crystal, space group, case, theory, result
Sc₆IrCo₅, Cmmm, +4.5% axial strain along [001] at fixed cross-section, DFT-PBEsol, electronic density of states near the Fermi level (within about 0.4 eV) 0.530 states/eV per atom; near-EF spin polarization 4.69 %; maximum atom-resolved spin moment 0.430 μB; uniaxial stress σ (positive in tension) 8.237 GPa
Sn₇Pb₂Si₅, R3m, constrained to the Sn₇Ge₂Si₅ lattice, BEEF-vdW, electronic density of states near the Fermi level (within about 0.4 eV) 0.165 states/eV per atom